With PBE, we obtain for Sr2OCl2 (Cmmm, #65) (on the lattice of Sr2OBr2) an average electron effective mass of 0.40 m0. With PBE, we obtain for Ca2SnTeO6 (C2/m, #12) (+1% biaxial strain in the (001) plane) an average electron effective mass of 0.45 m0. With GLLB-SC, we obtain for HfZrO4 (I41/a) (+1.5% uniaxial strain along [001]) an average electron effective mass of 1.23 m0. Calculations on La4Zr3O12 (R-3, #148) with PBE yield an average electron effective mass of 1.71 m0.